crystal  symmetry  system  theory  remark  result
MoPt2  -  (001) film, about 12 Å thick, with Au for the outermost Pt  GGA-PBEsol  -  density of states N(E) averaged over approximately E_F ± 0.2 eV 0.751 states/eV per atom
TaFe(110) surface  Pm3̄m  8.6 Å film  HSE  -  density of states N(E) averaged over approximately E_F ± 0.2 eV 0.669 states/eV per atom; spin polarization around the Fermi energy 8.55 %; maximum atom-resolved spin moment 2.295 μB
Pt₄Ag(101̄1) surface  R3̄m  7.2 Å film  BEEF-vdW  -  density of states N(E) averaged over approximately E_F ± 0.2 eV 1.363 states/eV per atom
TaMn₂S₆  C2/m  -  r²SCAN  -  density of states N(E) averaged over approximately E_F ± 0.2 eV 0.497 states/eV per atom; spin polarization around the Fermi energy 12.03 %; maximum atom-resolved spin moment 3.046 μB
Zr3TaSi2  Fmm2  (110) surface, 9.0 Å film  HSE  -  density of states N(E) averaged over approximately E_F ± 0.2 eV 0.632 states/eV per atom
V11Ir  Immm  (001) surface, 6.2 Å film  r²SCAN  -  density of states N(E) averaged over approximately E_F ± 0.2 eV 1.358 states/eV per atom
HfCuGeSi(101) surface  P4/nmm  10.3 Å film  GGA-PBEsol  -  density of states N(E) averaged over approximately E_F ± 0.2 eV 0.506 states/eV per atom
ZrNb3C3  R3m  (11-20) surface, 6.3 Å film  r2SCAN+SOC  -  density of states N(E) averaged over approximately E_F ± 0.2 eV 0.706 states/eV per atom
CrAl(101) surface  P4/nmm  10.6 Å film  r²SCAN  -  density of states N(E) averaged over approximately E_F ± 0.2 eV 0.578 states/eV per atom
MgPd₂(100) surface  Pnma  10.9 Å film  LDA (VWN)  -  density of states N(E) averaged over approximately E_F ± 0.2 eV 0.468 states/eV per atom
Y₄IrAg₃(110) surface  P4/mmm  12.4 Å film  HSE  doubtful  density of states N(E) averaged over approximately E_F ± 0.2 eV 0.586 states/eV per atom
Ta2NbAsP2  Amm2  (010) surface, 14.9 Å film  GGA-PBEsol  -  density of states N(E) averaged over approximately E_F ± 0.2 eV 0.380 states/eV per atom
Mn₂Ni₄Zn₃(001) surface  C2/m  7.4 Å film  HISS  -  density of states N(E) averaged over approximately E_F ± 0.2 eV 0.289 states/eV per atom; spin polarization around the Fermi energy -7.42 %; maximum atom-resolved spin moment 4.182 μB
Ta2Al  I4/mcm  (101) surface, 9.9 Å film  WC  -  density of states N(E) averaged over approximately E_F ± 0.2 eV 0.850 states/eV per atom
MnFe2Ga  Fm-3m  (110) surface, 6.0 Å film  r²SCAN  not the ground state  density of states N(E) averaged over approximately E_F ± 0.2 eV 0.742 states/eV per atom; spin polarization around the Fermi energy -33.65 %; maximum atom-resolved spin moment 3.170 μB
RhCo(101) surface  I4₁/amd  13.0 Å film  GGA-PBEsol  -  density of states N(E) averaged over approximately E_F ± 0.2 eV 1.640 states/eV per atom; spin polarization around the Fermi energy -17.24 %; maximum atom-resolved spin moment 1.941 μB
Y₂PTe(112̄0) surface  P6₃/mmc  10.1 Å film  r²SCAN  -  density of states N(E) averaged over approximately E_F ± 0.2 eV 0.306 states/eV per atom
In3PAs2  P-3m1  (10-10) surface, 13.7 Å film  GGA-PBEsol  -  density of states N(E) averaged over approximately E_F ± 0.2 eV 0.512 states/eV per atom
Pt₄CuSn(010) surface  C2/m  9.4 Å film  HSE12s  -  density of states N(E) averaged over approximately E_F ± 0.2 eV 0.407 states/eV per atom
ScFeSi(100) surface  I4/mmm  7.7 Å film  HISS  -  density of states N(E) averaged over approximately E_F ± 0.2 eV 0.320 states/eV per atom; spin polarization around the Fermi energy -34.17 %; maximum atom-resolved spin moment 2.695 μB
TiIn₂(100) surface  Cmmm  8.5 Å film  r2SCAN+SOC  -  density of states N(E) averaged over approximately E_F ± 0.2 eV 0.770 states/eV per atom
Ti₃FeIr₂(110) surface  P4/mmm  8.2 Å film  GGA-PBEsol  -  density of states N(E) averaged over approximately E_F ± 0.2 eV 0.764 states/eV per atom; spin polarization around the Fermi energy -12.80 %; maximum atom-resolved spin moment 0.815 μB
Y₃Au₂Zn(110) surface  P4/mmm  12.6 Å film  r²SCAN  -  density of states N(E) averaged over approximately E_F ± 0.2 eV 0.708 states/eV per atom
SrLaAgIn  -  slab cut parallel to the (110) plane, about 8 Å thick, with Zn for the outermost In  HSE  -  density of states N(E) averaged over approximately E_F ± 0.2 eV 0.662 states/eV per atom